Computed values

Formula, Symmetry, Case, Functional, Formation energy per atom [eV atom⁻¹]
hexagonal Mn3W2Si, #194, FM, GGA-PBEsol, -0.28